DFT results

With r²SCAN+D3(BJ), we obtain for the point defect Te(Br) in Br1 I1 O2 Y2 in P4mm, tetragonal (1 of 4 replaced) a lattice constant a of 3.900 Å, a lattice constant c of 8.753 Å, a mean distance from the doped site to its 8 nearest neighbours of 3.349 Å and a change in volume per atom of 1.072 %.
Calculations on Pd1 Pt2 Si4 in R3̄m, rhombohedral with r2SCAN meta-GGA yield a lattice constant a of 3.855 Å and a lattice constant c of 25.96 Å.
With r²SCAN+D3(BJ), we obtain for Br substituting for S in HfTaS2Se2 in C2/m (1 in 12) a lattice constant a of 13.63 Å, a lattice constant b of 3.547 Å, a lattice constant c of 6.185 Å, a mean distance from the doped site to its 3 nearest neighbours of 2.837 Å and a change in volume per atom of 1.101 %.
Calculations on Au2 Ni1 Sn4 in C2/m, monoclinic with r2SCAN meta-GGA yield a lattice constant a of 12.73 Å, a lattice constant b of 4.131 Å, a lattice constant c of 6.833 Å, a density of 10.08 g/cm³, a mean distance to the nearest neighbour of 2.659 Å and a β of the conventional cell of 121.8 °.
Calculations on the point defect Li(Pd) (site 2 of 3) in Mg2 Pd3 Sn2 in R3m, rhombohedral (1 of 12 replaced) with r2SCAN meta-GGA yield a lattice constant a of 4.530 Å, a lattice constant c of 21.84 Å, a mean distance from the doped site to its 11 nearest neighbours of 2.886 Å and a change in volume per atom of 0.464 %.
With DFT (PBEsol), we obtain for Al2 As1 B1 P2 in I4̄m2, tetragonal a lattice constant a of 3.639 Å and a lattice constant c of 16.28 Å.
Experiment gives Co6 Ge6 Sc1 (P6/mmm) a = 5.056, c = 7.799 Å (HfFe6Ge6 type). With r2SCAN meta-GGA, we obtain for Co6 Ge6 Sc1 in P6/mmm, hexagonal a lattice constant a of 5.001 Å, a lattice constant c of 7.690 Å, a density of 8.317 g/cm³, a mean distance to the nearest neighbour of 2.429 Å and a shortest distance between two atoms of 2.404 Å.
Measurements on Ti2N (P42/mnm) find a = 4.945, c = 3.034 Å (rutile). Calculations on ε-Ti2N in P42/mnm with r2SCAN meta-GGA yield a lattice constant a of 4.936 Å and a lattice constant c of 3.023 Å.
Calculations on the point defect Mo(Bi) in Bi2 S1 Y3 in P3̄m1, trigonal (1 of 8 replaced) with r2SCAN meta-GGA yield a lattice constant a of 4.310 Å, a lattice constant c of 10.40 Å, a mean distance from the doped site to its 6 nearest neighbours of 2.830 Å and a change in volume per atom of 0.109 %.
Calculations on the point defect Ag(Mn) in Bi1 Mn1 O5 V1 in P1, triclinic (1 of 4 replaced) with HSE06 hybrid DFT yield a lattice constant a of 5.298 Å, a lattice constant b of 7.163 Å, a lattice constant c of 7.066 Å, a mean distance from the doped site to its 6 nearest neighbours of 2.509 Å and a change in volume per atom of 1.254 %.
Calculations on the point defect Al(Ni) in Ni1 Sb1 Yb1 in F4̄3m, cubic (1 of 8 replaced) with DFT (PBEsol) yield a lattice constant a of 6.305 Å, a mean distance from the doped site to its 8 nearest neighbours of 2.836 Å and a change in volume per atom of 2.093 %.
Calculations on the point defect S(O) in Ca1 O4 Sc2 in I4₁/amd, tetragonal (1 of 16 replaced) with HSE06 hybrid DFT yield a lattice constant a of 6.479 Å, a lattice constant c of 9.173 Å, a mean distance from the doped site to its 4 nearest neighbours of 2.540 Å and a change in volume per atom of 2.732 %.